{"compound": "amorphous In-Ga-Zn-O (In:Ga:Zn = 3:1:1)", "system": "O atom (of a hydroxyl; neighbours In at 2.20 Å (which has 5 O), In at 2.22 Å (5 O), In at 2.40 Å (6 O); H at 1.003 Å; 1.0 Å from the defect) at interstitial H (charge +1; as a hydroxyl; nearest metals In at 2.6 Å, Ga at 2.7 Å, In at 2.7 Å, In at 2.8 Å and In at 2.8 Å), broadened by 1 eV, energy scale aligned to the experimental peak of ZnO", "method": "r2SCAN with half a core hole", "remark": "not checked against measurements; a learned potential made the glass", "O K-edge XANES peak height (absolute cross section, peak 1 of 4) [Mb]": 0.73, "σ_peak (O K-edge, 2nd of 4 peaks) [Mb]": 0.64, "O K-edge XANES peak cross-section (peak 3 of 4) [Mb]": 1.69, "photoabsorption cross-section σ at O K-edge peak 4 of 4 [Mb]": 0.44}
{"compound": "amorphous In-Zn oxide (In:Zn = 1:3)", "system": "O atom (neighbours Zn at 1.81 Å (which has 3 O), Zn at 1.88 Å (4 O), Zn at 2.06 Å (4 O), Zn at 2.07 Å (4 O); 2.76 Å from the defect) at an O vacancy (charge +2; the missing O was bonded to 1 In and 3 Zn; nearest metals Zn at 2.4 Å, In at 2.4 Å, Zn at 2.5 Å, Zn at 2.7 Å and Zn at 2.9 Å), 1 eV broadening, energy scale calibrated to ZnO's measured peak", "method": "r2SCAN with half a core hole", "remark": "not checked against measurements; a learned potential made the glass", "O K-edge XANES peak height (absolute cross section, peak 1 of 2) [Mb]": 1.25, "σ_peak (O K-edge, 2nd of 2 peaks) [Mb]": 1.05}
{"compound": "amorphous In-Ga-Zn oxide (In:Ga:Zn = 3:2:1)", "system": "O atom (neighbours Ga at 1.91 Å (which has 4 O), Zn at 2.02 Å (4 O), In at 2.16 Å (6 O), In at 2.37 Å (6 O)), defect-free, quenched sample 7, 1 eV broadening, energy scale calibrated to ZnO's measured peak", "method": "r2SCAN with half a core hole", "remark": "not checked against measurements; a learned potential made the glass", "O K-edge XANES peak height (absolute cross section, peak 1 of 3) [Mb]": 1.30, "σ_peak (O K-edge, 2nd of 3 peaks) [Mb]": 0.86, "O K-edge XANES peak cross-section (peak 3 of 3) [Mb]": 0.71}
{"compound": "amorphous InGaZnO4 with a low mass density of 4.75 g cm⁻³", "system": "O atom (neighbours Ga at 1.81 Å (which has 4 O), In at 2.12 Å (6 O), In at 2.15 Å (6 O); 1.58 Å from the defect) at an O vacancy (charge +2; the missing O was bonded to 3 In and 1 Ga; nearest metals In at 2.0 Å, Ga at 2.2 Å, In at 2.4 Å, In at 2.8 Å and Zn at 3.5 Å), broadened by 1 eV, energy scale aligned to the experimental peak of ZnO", "method": "r2SCAN with half a core hole", "remark": "not checked against measurements; a learned potential made the glass", "O K-edge XANES peak height (absolute cross section, peak 1 of 2) [Mb]": 0.96, "σ_peak (O K-edge, 2nd of 2 peaks) [Mb]": 0.80}
{"compound": "amorphous In-Ga-Zn-O (In:Ga:Zn = 1:3:2)", "system": "O atom (neighbours Ga at 1.93 Å (which has 4 O), Ga at 1.93 Å (4 O), Zn at 1.99 Å (4 O), Zn at 2.16 Å (4 O); 1.76 Å from the defect) at an O vacancy (charge +2; the missing O was bonded to 1 In, 1 Ga and 2 Zn; nearest metals Ga at 2.0 Å, Zn at 2.1 Å, Zn at 2.5 Å, In at 2.7 Å and Ga at 3.5 Å), broadened by 1 eV, energy scale aligned to the experimental peak of ZnO", "method": "LAK with a full core hole on r2SCAN geometries", "remark": "not checked against measurements; a learned potential made the glass; includes a lasting rearrangement of the glass", "O K-edge XANES peak height (absolute cross section, peak 1 of 3) [Mb]": 1.67, "σ_peak (O K-edge, 2nd of 3 peaks) [Mb]": 0.66, "O K-edge XANES peak cross-section (peak 3 of 3) [Mb]": 0.45}
{"compound": "amorphous ternary oxide containing gallium and zinc in a mole ratio of 2 to 1", "system": "O atom (of a hydroxyl; neighbours Zn at 1.98 Å (which has 4 O), Ga at 2.03 Å (5 O); H at 0.968 Å; 0.97 Å from the defect) at interstitial H (charge +1; as a hydroxyl; nearest metals Zn at 2.3 Å, Ga at 2.4 Å, Zn at 2.8 Å, Ga at 3.0 Å and Ga at 3.1 Å), broadened by 1 eV, energy scale aligned to the experimental peak of ZnO", "method": "r2SCAN with half a core hole", "remark": "not checked against measurements; a learned potential made the glass", "O K-edge XANES peak height (absolute cross section, peak 1 of 3) [Mb]": 1.27, "σ_peak (O K-edge, 2nd of 3 peaks) [Mb]": 1.19, "O K-edge XANES peak cross-section (peak 3 of 3) [Mb]": 0.77}
{"compound": "amorphous ternary oxide containing indium and zinc in a mole ratio of 5 to 1", "system": "O atom (neighbours Zn at 2.00 Å (which has 4 O), In at 2.06 Å (4 O), In at 2.18 Å (6 O), In at 2.33 Å (6 O); 3.22 Å from the defect) at an O vacancy (charge 0; the missing O was bonded to 3 In and 1 Zn; nearest metals In at 1.8 Å, Zn at 2.4 Å, In at 2.6 Å, In at 2.7 Å and In at 3.0 Å), broadened by 1 eV, energy scale aligned to the experimental peak of ZnO", "method": "r2SCAN with a full core hole", "remark": "not checked against measurements; a learned potential made the glass; it may ionize in a larger cell", "O K-edge XANES peak height (absolute cross section, peak 1 of 2) [Mb]": 0.97, "σ_peak (O K-edge, 2nd of 2 peaks) [Mb]": 0.68}
{"compound": "amorphous ternary oxide containing indium and zinc in a mole ratio of 1 to 2", "system": "O atom (neighbours Zn at 1.95 Å (which has 4 O), Zn at 2.00 Å (4 O), In at 2.06 Å (6 O), In at 2.31 Å (5 O)), quenched, defect-free, sample ID 1, 1 eV broadening applied, energy calibrant: measured ZnO peak", "method": "LAK with a full core hole on r2SCAN geometries", "remark": "not checked against measurements; a learned potential made the glass", "O K-edge XANES peak height (absolute cross section, peak 1 of 3) [Mb]": 0.70, "σ_peak (O K-edge, 2nd of 3 peaks) [Mb]": 0.87, "O K-edge XANES peak cross-section (peak 3 of 3) [Mb]": 0.96}
{"compound": "amorphous ternary oxide containing indium and gallium in a mole ratio of 2 to 1", "system": "O atom (neighbours Ga at 1.87 Å (which has 4 O), Ga at 1.95 Å (4 O), Ga at 1.97 Å (5 O), In at 2.44 Å (6 O)), quenched, defect-free, sample ID 7, 1 eV broadening applied, energy calibrant: measured ZnO peak", "method": "r2SCAN with half a core hole", "remark": "not checked against measurements; a learned potential made the glass", "O K-edge XANES peak height (absolute cross section, peak 1 of 3) [Mb]": 0.94, "σ_peak (O K-edge, 2nd of 3 peaks) [Mb]": 1.35, "O K-edge XANES peak cross-section (peak 3 of 3) [Mb]": 1.40}
{"compound": "amorphous ternary oxide containing gallium and zinc in a mole ratio of 5 to 1", "system": "O atom (neighbours Ga at 1.89 Å (which has 5 O), Ga at 1.90 Å (5 O), Zn at 1.90 Å (5 O)), quenched, defect-free, sample ID 2, 1 eV broadening applied, energy calibrant: measured ZnO peak", "method": "LAK with a full core hole on r2SCAN geometries", "remark": "not checked against measurements; a learned potential made the glass", "O K-edge XANES peak height (absolute cross section, peak 1 of 3) [Mb]": 1.13, "σ_peak (O K-edge, 2nd of 3 peaks) [Mb]": 0.57, "O K-edge XANES peak cross-section (peak 3 of 3) [Mb]": 0.85}
{"compound": "amorphous In-Ga-Zn oxide (In:Ga:Zn = 3:1:2)", "system": "O atom (neighbours Ga at 1.98 Å (which has 4 O), Zn at 2.11 Å (4 O), In at 2.12 Å (5 O), Ga at 2.22 Å (5 O); 2.39 Å from the defect) at an O vacancy (charge 0; the missing O was bonded to 3 In and 1 Ga; nearest metals In at 1.5 Å, Ga at 1.8 Å, In at 2.3 Å, In at 2.4 Å and Zn at 3.0 Å), 1 eV broadening, energy scale calibrated to ZnO's measured peak", "method": "r2SCAN with a full core hole", "remark": "not checked against measurements; a learned potential made the glass; it may ionize in a larger cell", "O K-edge XANES peak height (absolute cross section, peak 1 of 3) [Mb]": 0.83, "σ_peak (O K-edge, 2nd of 3 peaks) [Mb]": 0.79, "O K-edge XANES peak cross-section (peak 3 of 3) [Mb]": 0.49}
{"compound": "amorphous In-Zn oxide (In:Zn = 2:1)", "system": "O atom (neighbours Zn at 2.00 Å (which has 4 O), In at 2.19 Å (6 O), In at 2.27 Å (6 O), In at 2.28 Å (6 O)), defect-free, quenched sample 6, 1 eV broadening, energy scale calibrated to ZnO's measured peak", "method": "LAK with a full core hole on r2SCAN geometries", "remark": "not checked against measurements; a learned potential made the glass", "O K-edge XANES peak height (absolute cross section, peak 1 of 2) [Mb]": 1.14, "σ_peak (O K-edge, 2nd of 2 peaks) [Mb]": 0.90}